DFT results

1. F6 Fe2 V1 (C2/m, monoclinic): r2SCAN+U lead of parallel spins over the best other order -14 meV per magnetic atom
2. CrVBr4 (C2/c): r2SCAN+U lead of parallel spins over the best other order -7 meV per magnetic atom
3. Be1 Fe2 Mn4 Si2 (Amm2, orthorhombic): DFT-r2SCAN lead of parallel spins over the best other order 44 meV per magnetic atom
4. Co2 O4 V1 (I4$_1$/amd, tetragonal): r2SCAN+U+rVV10 (remark: the magnetic order is undecided) lead of parallel spins over the best other order -26 meV per magnetic atom
5. Cr2TiO6 (P42/mnm): DFT-r2SCAN lead of parallel spins over the best other order 53 meV per magnetic atom
6. F3 Li1 V1 (Pmn2$_1$, orthorhombic): r2SCAN+U lead of parallel spins over the best other order -12 meV per magnetic atom
7. Ba2FeReO6 (P63mc): DFT-r2SCAN lead of parallel spins over the best other order 61 meV per magnetic atom
8. Co1 Cs1 Fe1 O4 (C2, monoclinic): r2SCAN+U lead of parallel spins over the best other order -554 meV per magnetic atom